Computed values

F-for-O substitution in amorphous In-Ga oxide with 2 In to every 1 Ga, O site initially coordinated by four In (2.12, 2.15, 2.24, 2.26 Å), Fermi level at the CBM, chemical potentials from ½F2 and ½O2
functional: r²SCAN
remark: a learned potential made the glass; not checked against measurements; one site in one model
formation energy (charge +1): -1.24 eV

adsorbed SiH3 on Si-terminated tetragonal WSi2(112)
functional: RPBE//rev-vdW-DF2
remark: the same calculation in rev-vdW-DF2 missed its lab check; some starts fell apart, so it may be short-lived
formation energy (against SiH4(g) and H2(g)): -0.55 eV

TiNCl2* on N/Ti-terminated TiN(100)
functional: r2SCAN+rVV10//rev-vdW-DF2
remark: the same calculation in rev-vdW-DF2 missed its lab check
formation energy (against Ti(s), HCl(g), NH3(g) and H2(g)): -5.07 eV

Cu(CH3C(O)CHC(CH2)O) adsorbed on Cu(111)
functional: RPBE//rev-vdW-DF2
remark: the same calculation in rev-vdW-DF2 missed its lab check
formation energy (against Cu(s), CH4(g), H2O(g) and H2(g)): 8.21 eV

HCOO(ads) on Rh(111) precovered with cyclopentadienyl (Cp) groups at 1.9 per nm², surface cell area 1.57 nm²
functional: RPBE//rev-vdW-DF2
remark: the same calculation in rev-vdW-DF2 missed its lab check on clean surfaces
formation energy (against H2O(g), CH4(g) and H2(g)): 1.98 eV

CCHCHCHC* on Ni(111)
functional: rev-vdW-DF2
remark: this method missed its lab check
formation energy (against CH4(g) and H2(g)): 5.11 eV

F_i in a-In-Ga-Zn-O (In:Ga:Zn = 1:3:2), site where it relaxes to a fluoride ion in the -1 charge state, F coordinated to Ga (1.87 Å) and Zn (2.27 Å), Fermi level at the CBM, relative to ½F2
functional: DD-PBE0
remark: a learned potential made the glass; not checked against measurements; one site in one model
formation energy (charge -1): -3.80 eV

W((CH3)3CN)(N(CH3)2)2 adsorbed on W(110)
functional: RPBE//rev-vdW-DF2
remark: the same calculation in rev-vdW-DF2 missed its lab check
formation energy (against W(s), CH4(g), NH3(g) and H2(g)): 7.55 eV

Co(acac) adsorbed on Co(0001), acac: acetylacetonate
functional: RPBE//rev-vdW-DF2
remark: the same calculation in rev-vdW-DF2 missed its lab check
formation energy (against Co(s), CH4(g), H2O(g) and H2(g)): 7.58 eV

self-trapped holes (a peroxide at charge +2) in amorphous In-Ga-Zn oxide (In:Ga:Zn = 2:1:1), on atoms within a few Å of an O site at the top of the valence band, originally bonded to Zn at 1.90 Å, Ga at 1.97 Å, In at 2.05 Å, Fermi level at the conduction band minimum, against the perfect film
functional: DD-PBE0
remark: a learned potential made the glass; not checked against measurements, and a related check on crystals missed; a single hole may be bound too weakly; one site in one model
formation energy (charge +1): 2.16 eV

interstitial O2 in amorphous InGaZnO_x (In:Ga:Zn = 1:2:1), averaged over sites adjacent to voids, E_F at the CBM, relative to O2 gas
functional: HSE06 (relaxed in HSE06)
remark: a learned potential made the glass; not checked against measurements, and a related check on crystals missed; without dispersion
formation energy (charge 0): 0.90 eV
formation energy (charge -1): 0.05 eV
formation energy (charge -2): -0.50 eV

F_i in a-In-Ga-Zn-O (In:Ga:Zn = 5:1:6), fluoride site in the -1 state, F–cation distances 2.07 Å (Zn), 2.11 Å (Zn), 2.20 Å (In), E_F at the CB edge, w.r.t. ½F2
functional: DD-PBE0
remark: a learned potential made the glass; not checked against measurements; one site in one model
formation energy (charge -1): -3.50 eV

cyclo-C(CH)CHCHCHCHCH_ads at the Mo(110) surface
functional: r2SCAN+rVV10//rev-vdW-DF2
remark: the same calculation in rev-vdW-DF2 missed its lab check
formation energy (against CH4(g) and H2(g)): 5.54 eV

atomic H adsorbed on Si-terminated C49-TiSi2(021) (axes a < c < b)
functional: r2SCAN+rVV10//rev-vdW-DF2
remark: the same calculation in rev-vdW-DF2 missed its lab check
formation energy (against H2(g)): -0.52 eV

CH3CHOH adsorbed on Ru(0001) precovered with 1.9 (EtCp) per nm², 1.59 nm² cell
functional: rev-vdW-DF2
remark: this method missed its lab check on clean surfaces
formation energy (against CH4(g), H2O(g) and H2(g)): 1.41 eV

V_O defect in the interface region of SiO2 on Si(001), 3.1 Å from interface 2 on the amorphous SiO2 side, bonded to 2 Si atoms, E_F at the valence-band top of Si, relative to molecular O2
functional: HSE06
remark: one site in one model; probably a metastable form; not checked against measurements
formation energy (charge +1): 7.84 eV

surface-bound PF on (001)-oriented, Mo/N-terminated beta-phase Mo2N
functional: optB88-vdW//rev-vdW-DF2
remark: the same calculation in rev-vdW-DF2 missed its lab check; some starts fell apart, so it may be short-lived
formation energy (against HF(g), PH3(g) and H2(g)): -2.73 eV

RhCl(CO) adsorbed on RhSi(011) (MnP type, b < a < c setting) with Si termination
functional: rev-vdW-DF2
remark: this method missed its lab check; some starts fell apart, so it may be short-lived
formation energy (against Rh(s), CH4(g), H2O(g), HCl(g) and H2(g)): 0.16 eV

N-for-O substitution in amorphous Ga-Zn oxide with 5 Ga to every 1 Zn, for E_F at the conduction band minimum and ½N2 and ½O2 reservoirs, at the oxygen site formerly bound to gallium at 1.79, 1.88 and 1.91 Å
functional: HSE06 (relaxed in HSE06)
remark: a learned potential made the glass; not checked against measurements, and a related check on crystals missed; one site in one model
formation energy (charge +1): 6.55 eV
formation energy (charge 0): 4.64 eV
formation energy (charge -1): 2.80 eV

F_i in a-In-Ga-Zn-O (In:Ga:Zn = 1:3:6), fluoride bridging three Zn atoms when the charge is -1, Zn–F bonds 2.00 Å, 2.14 Å and 2.30 Å long, E_F at the conduction band bottom, F chemical potential taken from ½F2
functional: HSE06 (relaxed in HSE06)
remark: a learned potential made the glass; not checked against measurements; one site in one model
formation energy (charge -1): -3.57 eV

an interstitial O2 molecule in amorphous InGaZnO4, at a site beside a void where it rests at charge 0 as a triplet O2 molecule, with O bonded to Zn at 2.47 Å, and O bonded to In at 2.52 Å, In at 2.59 Å, Fermi level at the conduction band minimum, against O2 gas
functional: HSE06
remark: a learned potential made the glass; not checked against measurements, and a related check on crystals missed; without dispersion; one site in one model
formation energy (charge 0): 1.35 eV
formation energy (charge -1): 0.42 eV
formation energy (charge -2): -0.22 eV

SiH2SiH2/CoSi2(111) (Si-terminated)
functional: optB88-vdW//rev-vdW-DF2
remark: the same calculation in rev-vdW-DF2 missed its lab check; a bond is so stretched that an adsorbate may be little more than its pieces; some starts fell apart, so it may be short-lived
formation energy (against SiH4(g) and H2(g)): -1.28 eV

SiHCl* on Ni/Si-terminated NiSi(111)
functional: rev-vdW-DF2
remark: this method missed its lab check
formation energy (against SiH4(g), HCl(g) and H2(g)): -1.65 eV

F-for-O substitution in amorphous Ga-Zn oxide with 1 Ga to every 2 Zn, O site with Ga–O = 1.92 Å and Zn–O = 1.96, 1.99, 2.09 Å before defect formation, E_F = E_CBM, chemical potentials from ½F2 and ½O2
functional: HISS
remark: a learned potential made the glass; not checked against measurements; one site in one model; includes a lasting rearrangement of the glass
formation energy (charge +1): -0.62 eV

SiH3 adsorbed on Co/Si-terminated CoSi(100) precovered with 12.8 Si per nm², 1.17 nm² cell
functional: optB88-vdW//rev-vdW-DF2
remark: the same calculation in rev-vdW-DF2 missed its lab check on clean surfaces
formation energy (against SiH4(g) and H2(g)): -0.52 eV
change in adsorption energy from the clean surface (positive if weaker): 0.50 eV

Al(C2H5)Cl/Al3Ti(110) (Al-terminated)
functional: optB88-vdW//rev-vdW-DF2
remark: the same calculation in rev-vdW-DF2 missed its lab check
formation energy (against Al(s), CH4(g), HCl(g) and H2(g)): -1.11 eV

SiClN(C(CH3)(NCH3))(CH3) adsorbed on Ni-terminated δ-Ni2Si(100) (axes b < a < c)
functional: r2SCAN+rVV10//rev-vdW-DF2
remark: the same calculation in rev-vdW-DF2 missed its lab check
formation energy (against CH4(g), NH3(g), SiH4(g), HCl(g) and H2(g)): 1.15 eV

CH2CHCH/θ-CuAl2(001) (Al-terminated)
functional: rev-vdW-DF2
remark: this method missed its lab check
formation energy (against CH4(g) and H2(g)): 2.55 eV

CCN adsorbed on Al/Ni-terminated NiAl(110)
functional: RPBE//rev-vdW-DF2
remark: the same calculation in rev-vdW-DF2 missed its lab check
formation energy (against CH4(g), NH3(g) and H2(g)): 5.02 eV

nitrogen substituting for oxygen in amorphous indium gallium zinc oxide (In:Ga:Zn = 3:1:1), for E_F at the conduction band minimum and ½N2 and ½O2 reservoirs, at the oxygen site formerly bound to gallium at 1.85 and 1.95 Å and indium at 2.16 Å
functional: DD-PBE0
remark: a learned potential made the glass; not checked against measurements, and a related check on crystals missed; one site in one model
formation energy (charge +1): 4.60 eV
formation energy (charge -1): 4.20 eV

H adatom on the Ir(111) surface with an initial I areal density of 5.8 nm⁻², surface cell area 1.03 nm²
functional: RPBE//rev-vdW-DF2
remark: the same calculation in rev-vdW-DF2 missed its lab check on clean surfaces
formation energy (against H2(g)): -0.31 eV
change in adsorption energy from the clean surface (positive if weaker): 0.07 eV

interstitial O in amorphous In-Zn oxide (In:Zn = 1:3), mean over 3 sites with 1 In + 3 Zn around the defect's anion, Fermi level at the conduction band minimum, against ½O2
functional: HSE06
remark: a learned potential made the glass; not checked against measurements, and a related check on crystals missed
formation energy (charge -2): 0.03 eV